Computed values

1. TiNbSb (titanium niobium antimonide) [Pnma]: DFT (r2SCAN) bulk elastic modulus 135 GPa
2. Pt4HgCu5 intermetallic [P4/mmm]: vdW-DF-C09 (remark: doubtful: it includes the strain energy of another functional's geometry) enthalpy of formation -0.10 eV atom⁻¹
3. BrClIn2O8Sb4 [I4/mmm]: DFT (r2SCAN) calculated energy gap 1.26 eV
4. SrNiS3 (strontium nickel sulfide) [P63/mmc]: OFR2 density of states within about 0.2 eV of the Fermi energy 0.357 states/eV per atom
5. In2Ga3P4As [Cm], -1% uniaxial strain along [100]: GFN1-xTB (tight binding) atomic volume 23.7 Å^3/atom
6. NbIr2Rh [Cmcm]: DFT (r2SCAN) (remark: doubtful: it includes the strain energy of another functional's geometry) enthalpy of formation -0.65 eV atom⁻¹
7. MgRuIrSn [F-43m]: hybrid DFT (HSE06) enthalpy of formation -0.47 eV atom⁻¹
8. CdGa4P4S [R3m], +1.5% biaxial strain in the (10-10) plane: PET-OMAD-S (machine-learned potential) atomic volume 21.3 Å^3/atom
9. C10H24As2O4 [C2/m]: HLE16 directionally averaged hole effective mass (harmonic mean) 1.859 m₀
10. MgScAl6 intermetallic [P4/mmm], +0.5% equibiaxial strain in (001): DFT (PBEsol) density of states within about 0.2 eV of the Fermi energy 0.421 states/eV per atom, strain energy per atom 0.542 meV/atom, average in-plane normal stress (+ tensile, − compressive) 0.833 GPa
11. MgHfNi4 intermetallic [F-43m], -2.4% equibiaxial strain in (001): DFT (r2SCAN) ρ 9.577 g cm⁻³, avg. NN distance rNN 2.465 Å, shortest Mg–X distance (X in the first shell) 2.750 Å, longest Mg–neighbour distance in the first coordination sphere 2.912 Å, lattice strain perpendicular to the (001) planes 2.656 %
12. TeSe3O8 [C2]: hybrid DFT (HSE06) electron effective mass 0.86 m₀